Compound  Space group  Case  Functional  Remark  Arrhenius activation energy at 300 °C of the net-transport (not tracer) diffusivity of Ir [eV]  Log10 of the net-transport (not tracer) diffusivity of Ir in cm²/s at 100 °C  Log10 of the net-transport (not tracer) diffusivity of Ir in cm²/s at 300 °C  Log10 of the net-transport (not tracer) diffusivity of Ir in cm²/s at 400 °C  Prefactor of the net-transport (not tracer) diffusivity of Ir [cm²/s]
cubic AlIr  No. 221  0.2 at% Al above stoichiometry  PBEsol + transition-state theory with r2SCAN vibrations  the same calculation in r2SCAN missed its lab check on diffusion in compounds; pairs of vacancies form at almost no cost in this crystal; a lower path may exist  3.34  -48.0  -32.3  -27.9  0.001